DFT results

amino-functionalized HfO$_{2}$(001) (monoclinic phase, μ-NH$_{2}$ coverage 3.8/nm², μ-OH coverage 3.8/nm²), reaction Ru(EtCp)2 → Ru(EtCp)* + EtCp* (Ru(EtCp)2 = bis(ethylcyclopentadienyl)ruthenium), 1.06 nm² cell, gas at 10 Pa by transition-state theory on ωB97M-V//r2SCAN+rVV10 (remark: r2SCAN+rVV10 missed its lab check on sticking probabilities; a lower path may exist; crowded by its periodic images; the product can fall back, so it assumes a further step that takes 1 s; the slab has a lower form; with estimated vibrations) => base-10 logarithm of the per-site net rate in s⁻¹ at 150 °C, assuming no competing reactions -36.5, base-10 logarithm of the per-site net rate in s⁻¹ at 250 °C, assuming no competing reactions -32.2, base-10 logarithm of the per-site net rate in s⁻¹ at 350 °C, assuming no competing reactions -29.2, base-10 logarithm of the per-site net rate in s⁻¹ at 450 °C, assuming no competing reactions -27.1
bare TiC(100), reaction Hf(NEtMe)4 → Hf(NEtMe)3* + NEtMe* (Hf(NEtMe)4 = tetrakis(ethylmethylamido)hafnium), 1.21 nm² cell by r2SCAN+rVV10 (remark: not checked against measurements) => reaction energy from the separated reactants to the adsorbed products -2.08 eV
TiN(100) (clean surface), reaction [C7H8N]* + MoCl5 → Cl* + [C7H8N]MoCl4 at a full inhibitor layer of p-toluidine (bound by toluidine → C7H8N* + ½ H2; 5.6 per nm²), 1.78 nm² cell by r2SCAN+rVV10 (remark: not checked against measurements; from a constrained structure, not a true saddle) => transition-state level, with the zero of energy at the separated reactants 6.68 eV
bare Ru(0001), reaction Ru(tmm)(CO)3 → Ru(tmm)(CO)2* + CO* (Ru(tmm)(CO)3 = tricarbonyl(trimethylenemethane)ruthenium) at a full inhibitor layer of CF3C2H4SH (bound by CF3C2H4SH → C3H4SF3* + ½ H2; 5.7 per nm²), 1.57 nm² cell, gas at 10 Pa by transition-state theory on optB88-vdW//r2SCAN+rVV10 (remark: not checked against measurements; from a constrained structure, not a true saddle; the inhibitors move aside, over an unknown barrier; with estimated vibrations) => k$_{B}$ T² d ln k/dT for the reaction from the adsorbed state at 250 °C 6.10 eV, decadic logarithm of the rate coefficient in s⁻¹ for reaction out of the adsorbed state at 250 °C -46.3, log10 of the reactive sticking coefficient at 250 °C -61.2
bare Cu(111), Co(CO)3(NO) adsorbed on a full inhibitor layer of aniline (bound by aniline → C6H6N* + ½ H2; 5.4 per nm²), less one molecule per cell,, 1.48 nm² cell by r2SCAN+rVV10 (remark: not checked against measurements) => energy change on adsorption of the intact molecule (negative if bound) -0.26 eV
amorphous SiO2 with 4.1 OH per nm², reaction O-H* + Co(iPr-amd)2 → O-Co(iPr-amd)* + HiPr-amd (Co(iPr-amd)2 = bis(N,N'-diisopropylacetamidinato)cobalt), 1.45 nm² cell by rev-vdW-DF2//r2SCAN+rVV10 (remark: not checked against measurements; one patch of a glass that a learned potential made; the slab has a lower form) => ΔE$_{r}$ for non-interacting reactants going to non-interacting products, with the surface annealed -0.28 eV
a-Ta$_{2}$O$_{5}$ at 4.7 OH nm⁻² with surface-bound O-MoO$_{2}$(acac)* from the MoO$_{2}$(acac)2 + O-H* ligand-exchange step with Hacac elimination, H2 adsorbed, 1.27 nm² cell, gas at 10 Pa by transition-state theory on r2SCAN+rVV10 (remark: not checked against measurements; one patch of a glass that a learned potential made; the precursor's own reaction is doubtful; the reference surface relaxed to a lower form; the slab has a lower form) => log10 of the fractional coverage of physisorbed or chemisorbed intact molecules in equilibrium with the gas at 250 °C, not counting reactions -7.8
bare W(110), reaction [C2H5O]* + Mo(cht)(CO)3 → [C2H5O]Mo(cht)(CO)2* + CO (Mo(cht)(CO)3 = tricarbonyl(cycloheptatriene)molybdenum) at a full inhibitor layer of ethanol (bound by EtOH → C2H5O* + ½ H2; 6.7 per nm²), less one molecule per cell,, 1.48 nm² cell, gas at 10 Pa by transition-state theory on optB88-vdW//r2SCAN+rVV10 (remark: not checked against measurements; a spectator ligand has slipped on or left its metal; from a constrained structure, not a true saddle; other bonds change too; the reference layer relaxed to a lower form; the separated products may be too high; the top is only an upper limit; the top may be a constrained point on the way into the layer; with estimated vibrations) => base-10 logarithm of the per-site net rate in s⁻¹ at 150 °C, assuming no competing reactions -21.2, base-10 logarithm of the per-site net rate in s⁻¹ at 250 °C, assuming no competing reactions -18.1, base-10 logarithm of the per-site net rate in s⁻¹ at 350 °C, assuming no competing reactions -15.9
NH$_{2}$- and H-passivated Si(100)-(2×1) with one of each on every dimer and the NH$_{2}$ groups lined up on a single side of the row, reaction Si-H* + Ru(dmbd)(CO)3 → Si-Ru(CO)3(dmbd·H)* (Ru(dmbd)(CO)3 = tricarbonyl(2,3-dimethylbutadiene)ruthenium), 1.18 nm² cell, gas at 10 Pa by transition-state theory on rev-vdW-DF2//r2SCAN+rVV10 (remark: this method missed its lab check on sticking probabilities; the saddle may be that of another motion; with estimated vibrations) => decadic logarithm of the rate coefficient in s⁻¹ for reaction out of the adsorbed state at 250 °C -2.9
bare cubic TaN(100), distorted, (cyclopentadienyl)tris(dimethylamido)hafnium adsorbed, 1.54 nm² cell by r2SCAN+rVV10 (remark: a structure isn't fully relaxed; includes a rearrangement of the surface; the ideal slab's distortion is peculiar to this cell) => Δμ$_{z}$ of the cell on adsorption, with z along the outward normal and positive meaning positive end outward 0.31 e Å, change in work function upon adsorption -0.45 eV, ZPE correction to the adsorption energy 0.14 eV, entropy change on adsorption (harmonic approximation, 250 °C, 1 bar) -301 J/(mol K)
TiN(111), with a full layer of NH in the places of the next N versus amorphous Si3N4 with 4.3 NH2 and 4.3 NH per nm², initial uptake of MoF6 with no inhibitor, precursor at 10 Pa by transition-state theory on optB88-vdW//r2SCAN+rVV10 (no better than guessing on published processes) (remark: r2SCAN+rVV10 missed its lab check on sticking probabilities; first steps on ideal surfaces, not a film's selectivity; one patch of a glass that a learned potential made; the limits are for a further step that takes 1 s or no time; the slab has a lower form; this approach missed its lab check on selectivity; uptake on NH-covered TiN may be too high) => lower limit of log10 of the uptake rate on NH-covered TiN over that on Si3N4 (400 °C) -2.1, lower limit of log10 of the uptake rate on NH-covered TiN over that on Si3N4 (550 °C) -2.5, upper limit of log10 of the uptake rate on NH-covered TiN over that on Si3N4 (400 °C) 1.8, upper limit of log10 of the uptake rate on NH-covered TiN over that on Si3N4 (550 °C) 0.5
Co native oxide surface model: wurtzite CoO(0001), 5.7 OH/nm², all bridging, reaction O-H* + HfCp(NMe2)3 → O-Hf(C5H5)(NMe2)2* + HNMe2 (HfCp(NMe2)3 = (cyclopentadienyl)tris(dimethylamido)hafnium), 1.40 nm² cell, gas at 10 Pa by transition-state theory on rev-vdW-DF2//r2SCAN+rVV10 (remark: not checked against measurements; an upper limit; this method nearly closes the oxide's gap) => −k$_{B}$ d ln k$_{des}$/d(1/T) of the gaseous product at 250 °C 0.37 eV, log10 of the desorption rate constant of the gaseous product in s⁻¹ at 250 °C 13.0